| Formula | System | Method | Remark | Quadrupole coupling C_Q of ¹⁷O [MHz] |
|---|---|---|---|---|
| low-density a-InGaZnO4 (ρ = 5.24 g/cm³) | O atom (bonded to 2 Ga and 1 Zn; to 2 Ga and 2 Zn without the defect; 2.93 Å from the defect) at interstitial H (charge +1; as a hydroxyl; nearest metals Zn at 2.6 Å, Zn at 2.6 Å, In at 2.8 Å, In at 2.9 Å and Ga at 3.2 Å) | LAK on r2SCAN geometries | such values missed their lab check; a learned potential made the glass | 5.36 |